Simulation summary

Task: estimate the PBEsol result for orthorhombic BiRhCa in Pnma.
Answer: shear modulus 26 GPa and Young's modulus 70 GPa